ordered Sc0.4In0.4Al0.2N(010) surface (Imm2), 6.8 Å film
functional: optB88-vdW
E_vac − E_VBM: 4.44 eV